Calculated properties

DFT (r2SCAN) run on Cd4N7Ti8 [R-3m, No. 166] finished: ΔHf = -1.46 eV per atom
DFT (r2SCAN) run on Ge4N3Ti5 [R-3m, No. 166] finished: ΔHf = -1.11 eV per atom
DFT (r2SCAN) run on Al2As2Ca3P2 [C2/c, No. 15] finished: ΔHf = -1.19 eV per atom
DFT (r2SCAN) run on RuSb2Sc6 [P-62m, No. 189] finished: ΔHf = -0.76 eV per atom
DFT (r2SCAN) run on Co5Ga [P4/mmm] finished: ΔHf = -0.03 eV per atom
DFT (r2SCAN) run on BNi4Sr [Imma, No. 74] finished: ΔHf = -0.16 eV per atom
DFT (r2SCAN) run on CeTh3O8 [R-3m] finished: ΔHf = -4.07 eV per atom
r2SCAN+rVV10 run on Si9Y4 [P-6, No. 174] finished: ΔHf = -0.55 eV per atom